## zinc-blende GaN (F-43m)
HSE06 results
calculated band gap: 3.00 eV
experiment: band gap 3.3 eV (cubic)

## ErVO4 (I41/amd)
r²SCAN results
G-modulus: 57 GPa
tensile modulus: 151 GPa

## orthorhombic bismuth niobate
r²SCAN results
crystallographic density D$_{x}$: 7.24 g/cm³
energy above the lowest-energy combination of other phases: -38 meV per atom
atomization energy per atom: 5.65 eV atom⁻¹
experiment: BiNbO4 (phase not stated): density 7.297 g/cm³ (from XRD lattice parameters)

## Al$_{2}$SrGe$_{2}$O$_{8}$ (P$\bar{3}$)
r²SCAN results
position of the hole polaron level relative to the valence band edge: 2.93 eV
energy gain upon hole self-trapping: 1.258 eV

## perovskite yttrium scandate
r2SCAN+U+rVV10 results
crystallographic density D$_{x}$: 4.97 g/cm³
experiment: density 4.931 g/cm³ (perovskite, from unit-cell volume)

## Ru$_{5}$MnHf$_{6}$ (Immm)
r²SCAN results
bulk modulus B$_{0}$: 204 GPa

## (11$\bar{2}$0)-oriented C14 Os$_{2}$Zr surface, slab: large
r²SCAN results
E$_{ads}$(O) from r2SCAN: -2.30 eV

## (102)-oriented CuHfSi$_{2}$ surface (P4/nmm)
r2SCAN+rVV10 results
work function: 4.56 eV

## orthorhombic bismuth trisulfide
r2SCAN+rVV10 results
crystallographic density D$_{x}$: 6.81 g/cm³
energy above the lowest-energy combination of other phases: -83 meV per atom
atomization energy per atom: 3.32 eV atom⁻¹
experiment: density 6.78 g/cm³ (bismuthinite, natural mineral), cohesive energy 2.8889 eV per atom (298 K, enthalpy of atomisation at 298.15 K)

## Nb$_{6}$Sr$_{7}$O$_{21}$ (R$\bar{3}$)
r2SCAN+rVV10 results
G-modulus: 76 GPa
tensile modulus: 195 GPa

## (151)-oriented Nb$_{2}$B$_{3}$ surface (Cmcm)
r²SCAN results
work function: 3.91 eV

## FeCaP (P4/nmm)
r²SCAN results
calculated band gap: 0.00 eV